When V_O–H complex near the a-SiO2/a-InGaZnO4 interface, model 2 (at a depth of 0.5 Å in amorphous SiO2 from interface 2) is calculated with r²SCAN (remark: one site in one model; not checked against measurements), the binding energy (positive if bound) relative to a free H atom (charge +1 before and after) is 4.04 eV.